Compound & System & Functional & Average Born effective charge of Ga perpendicular to the c axis [e] & Mean Born effective charge of gallium parallel to the c axis [e] & Average Born effective charge of Li perpendicular to the c axis [e] & Mean Born effective charge of lithium parallel to the c axis [e] & Average Born effective charge of Ta perpendicular to the c axis [e] & Mean Born effective charge of tantalum parallel to the c axis [e] \\
\hline
wurtzite GaN co-doped with Li (16.7% of cation sites) and Ta (16.7% of cation sites) & zero stress, one Ga₃₂Li₈Ta₈N₄₈ special quasirandom structure (SQS) & r2SCAN+rVV10 & 2.75 & 2.90 & 0.97 & 1.01 & 4.04 & 4.83 \\